DFT results

Within DFT (r2SCAN), a nanosheet of Hf2Ti2S4TeSe3 (+1.5% uniaxial strain along the shortest lattice vector) is found to have a transverse strain in the plane of -0.330 %.